Calculated properties

PdKF₃ (Pnma, orthorhombic) by HSE06 => calculated Eg^dir 3.93 eV, calculated density 4.33 g/cm3 [lab value: density = 4.4 g/cm³ (orthorhombic, GdFeO3 type, calculated from X-ray cell)]
ScLiK₂F₆ (R3̄m, rhombohedral) by HSE06 => mean atomic volume 14.5 Å3/atom